Computed values

## single-layer α-In2Se3-structured AlGaTe3 with atomic planes Te/Al/Te/Ga/Te from the bottom up, reference: polar form with bottom tetrahedral metal, AbCaB configuration with both cations octahedral and the middle anion centred, at the polar form's lattice constant
LDA results
remark: not checked against measurements; rough, as the gap is nearly or fully closed; the gap closes away from the polar form, so it's sensitive to the k-mesh; the polar form is unstable
energy difference ΔE with respect to the polar phase: -8.50 meV per 5-atom cell

## Nb_2 cluster on 1L-WS2, minimum-energy configuration found, non-reacted with the surface
PBEsol results
remark: the same calculation in r2SCAN+rVV10 missed its lab check; the program warned about an electronic state
cohesive energy per atom of the adsorbed cluster, including its bonding to the surface, vs. free atoms (positive = bound): 4.12 eV

## a-SiO2/a-InGaZnO4 stack (model 2), interstitial H (charge +1; 2.8 Å into the amorphous SiO2 from the interface; nearest its centre are H at 0.0 Å, O at 1.0 Å and Si at 2.3 Å) in a stack
PBEsol on HSE06 geometries results
remark: atoms' shifts narrowly missed their lab check; one small model of the interface
defect-induced initial-state ΔEB(O 1s) for one atom at a distance of 1.0 Å from the defect center: 2.93 eV
defect-induced initial-state ΔEB(Si 2p) for one atom at a distance of 2.3 Å from the defect center: 1.33 eV
defect-induced initial-state ΔEB(O 1s) for one atom at a distance of 2.4 Å from the defect center: 0.74 eV
defect-induced initial-state ΔEB(In 3d) for one atom at a distance of 3.0 Å from the defect center: 0.89 eV
defect-induced initial-state ΔEB(O 1s) for one atom at a distance of 3.0 Å from the defect center: 0.87 eV
initial-state O 1s core-electron binding energy shift (ΔCEBE) induced by the defect on one atom lying 3.1 Å from its centre, the 3rd of 3 classes at that radius from highest to lowest value: 0.48 eV

## Si(100)-(2×1), with one H on each dimer atom, band of the bend of CH bonded to two C (mixed with the C-C stretch of CH bonded to two C; the 2nd highest in wavenumber of 7 such; one mode per cell) at the reacting site after the step Si-H* + CoCp2 → Si-C5H5* + CoH(C5H5), 1.2 nm² cell
r²SCAN+rVV10 results
remark: not checked against measurements; the product may have lower forms
infrared intensity per cell for polarization perpendicular to the surface: 0.0 km/mol

## gas-phase dissociation ScCl3(thf)⁺ → ScCl3 + THF⁺, thf: tetrahydrofuran
ωB97M-V//ωB97X-D3(BJ) results
remark: not checked against measurements
energy change on dissociation at 0 K: 1.08 eV

## bare Ru(0001), band of the antisymmetric Ru-N stretch of NH bonded to three Ru (2 modes per cell) at the reacting site after the step NH2* → NH* + H* (earlier: NH2 is adsorbed alone), 1.0 nm² cell
r²SCAN+rVV10 results
remark: such values missed their lab check in r2SCAN+rVV10; the product may have lower forms
intensity-weighted centroid of the harmonic frequencies: 466 cm-1
harmonic wavenumber with deuterium substituted for hydrogen: 424 cm-1

## hydroxylated monoclinic HfO2(-111), with 2.3 terminal OH and 2.3 bridging OH per nm², band of the Mo-O stretch of O bonded to three Hf and Mo (mixed with the symmetric Mo-F stretch of F bonded to Hf and Mo; one mode per cell) at the reacting site after the step O-H* + MoF6 → O-MoF5* + HF, 1.3 nm² cell
r²SCAN+rVV10 results
remark: other bonds also changed, which the equation doesn't show; the product may have lower forms
bond length averaged over the stretching bonds: 2.029 Å
longitudinal Cartesian force constant between the bonded atoms: 6.4 eV/Å²
weight of the assigned motion in the band: 47 %

## α-AlF3(01-12) plus one AlF3 unit, reaction Al(CH3COO)* + F* + CH3COOH(g) → Al(CH3COO)2* + HF(g) at the added Al atom (originally bonded to 5 F), 1.92 nm² slab cell
HSE06-D3(BJ)//r²SCAN+rVV10 results
remark: not checked against measurements; a state may be metastable
ligand-uptake reaction energy: -0.88 eV